Computed values

HSE06+SOC predicts that holes in BeCdSi2P4 (space group I-4) has a highest power factor over relaxation time (with a coefficient of at least 100 microvolt per K, 300 K) of 14 ×10¹⁰ W/(m K² s).
r2SCAN+SOC gives electrons in Hg2ZnO3 (space group Cmc21) (remark: The undoped crystal's own electrons and holes change the coefficient by 10 μV/K or more up to 10¹⁹ per cm³ at 300 K, up to 10²⁰ at 600 K and up to 10²⁰ at 900 K, and the second set's often at heavier doping and lower temperature too. Those values hang on the gap, and on giving electrons and holes the same relaxation time. r2SCAN usually makes a gap too narrow. HSE06 gives these bands a gap of 0.08 eV) a highest power factor over relaxation time (with a coefficient of at least 100 microvolt per K, 600 K) of 8.0 ×10¹⁰ W/(m K² s).
HSE06+SOC gives electrons as charge carriers in LaNbO3(TeO3) (space group P-1) (remark: The electrons are so heavy that they may hop rather than move in bands, which the calculation assumes) a highest power factor over relaxation time (300 K) of 6.6 ×10¹⁰ W/(m K² s), a highest power factor over relaxation time (600 K) of 6.9 ×10¹⁰ W/(m K² s) and a highest power factor over relaxation time (900 K) of 7.4 ×10¹⁰ W/(m K² s).
HSE06+SOC predicts that electrons in Ba3Cd2Sb4 (space group C2/m) has a highest power factor over relaxation time (300 K) of 3.0 ×10¹⁰ W/(m K² s), a highest power factor over relaxation time (600 K) of 7.3 ×10¹⁰ W/(m K² s) and a highest power factor over relaxation time (900 K) of 11 ×10¹⁰ W/(m K² s).
HSE06 hybrid DFT gives electrons as charge carriers in CaBi2O4 (space group C2/c) a highest power factor over relaxation time (300 K) of 7.7 ×10¹⁰ W/(m K² s), a highest power factor over relaxation time (600 K) of 17 ×10¹⁰ W/(m K² s) and a highest power factor over relaxation time (900 K) of 21 ×10¹⁰ W/(m K² s).
r2SCAN+SOC predicts that hole transport in pyrochlore Bi2Ti2O7 has a highest power factor over relaxation time (300 K) of 36 ×10¹⁰ W/(m K² s), a highest power factor over relaxation time (600 K) of 41 ×10¹⁰ W/(m K² s) and a highest power factor over relaxation time (900 K) of 44 ×10¹⁰ W/(m K² s).
r2SCAN+SOC predicts that holes in In2GeSe (space group I-42d) (remark: The undoped crystal's own electrons and holes change the coefficient by 10 μV/K or more up to 10¹⁸ per cm³ at 300 K, up to 10¹⁹ at 600 K and up to 10²⁰ at 900 K, and the second set's often at heavier doping and lower temperature too. Those values, of which some even have their sign reversed, hang on the gap, and on giving electrons and holes the same relaxation time. r2SCAN usually makes a gap too narrow. HSE06 gives these bands a gap of 0.43 eV) has a highest power factor over relaxation time (300 K) of 16 ×10¹⁰ W/(m K² s), a highest power factor over relaxation time (600 K) of 43 ×10¹⁰ W/(m K² s) and a highest power factor over relaxation time (900 K) of 64 ×10¹⁰ W/(m K² s).
HSE06+SOC gives electrons as charge carriers in HP-Bi2O3 a highest power factor over relaxation time (300 K) of 3.4 ×10¹⁰ W/(m K² s), a highest power factor over relaxation time (600 K) of 11 ×10¹⁰ W/(m K² s) and a highest power factor over relaxation time (900 K) of 19 ×10¹⁰ W/(m K² s).
r2SCAN+SOC gives hole transport in BaGaNbO5 (space group C2/c) a highest power factor over relaxation time (300 K) of 12 ×10¹⁰ W/(m K² s), a highest power factor over relaxation time (600 K) of 18 ×10¹⁰ W/(m K² s) and a highest power factor over relaxation time (900 K) of 22 ×10¹⁰ W/(m K² s).
r2SCAN+SOC predicts that electrons in Na2SiO3 (space group Cmc21) has a highest power factor over relaxation time (300 K) of 2.9 ×10¹⁰ W/(m K² s), a highest power factor over relaxation time (600 K) of 8.1 ×10¹⁰ W/(m K² s) and a highest power factor over relaxation time (900 K) of 15 ×10¹⁰ W/(m K² s).
r2SCAN+SOC gives electrons in 2H-WS2 (space group P63/mmc) (remark: The undoped crystal's own electrons and holes change the coefficient by 10 μV/K or more up to 10¹⁸ per cm³ at 900 K, and the second set's often at heavier doping and lower temperature too. Those values hang on the gap, and on giving electrons and holes the same relaxation time. r2SCAN usually makes a gap too narrow. HSE06 gives these bands a gap of 1.51 eV) a highest power factor over relaxation time (300 K) of 24 ×10¹⁰ W/(m K² s), a highest power factor over relaxation time (600 K) of 66 ×10¹⁰ W/(m K² s) and a highest power factor over relaxation time (900 K) of 100 ×10¹⁰ W/(m K² s).
HSE06+SOC gives electrons as charge carriers in SrBiO3 (space group P2_1/c) a highest power factor over relaxation time (with a coefficient of at least 100 microvolt per K, 300 K) of 2.6 ×10¹⁰ W/(m K² s) and a highest power factor over relaxation time (with a coefficient of at least 100 microvolt per K, 600 K) of 18 ×10¹⁰ W/(m K² s).